- ZrIrPdSn (space group F-43m): DFT-r2SCAN wavelength of the reflectance dip 480 nm, R_min at the reflectivity dip 40 %
- Ba3Ni4As4 (space group Pmmm): DFT-r2SCAN Bader partial charge averaged over Ba sites 1.25 e, Bader partial charge averaged over Ni sites -0.11 e, Bader partial charge averaged over As sites -0.82 e
- V6CrGe (space group Amm2): DFT-r2SCAN interband ε2 at 3 eV 25, interband ε2 at 5 eV 9.7
- NaCl-type thorium monoarsenide: r2SCAN+rVV10 mean Bader atomic volume of thorium 23.6 Å³, mean Bader atomic volume of arsenic 30.1 Å³